We ran rev-vdW-DF2 on WMo₂O₈ [P3̄m1, trigonal] and found that its cell volume per atom is 15.6 Å^3/atom.
When FeAlSi₂ [Cmcm, orthorhombic] is calculated with DFT (r2SCAN), the cell volume per atom is 12.8 Å^3/atom.
When Sc₅GaN₆ [P4/mmm, tetragonal] is calculated with DFT (r2SCAN), the cell volume per atom is 11.2 Å^3/atom.
We ran DFT (r2SCAN) on Zn2Al2N2SO [Pm] and found that its cell volume per atom is 12.9 Å^3/atom.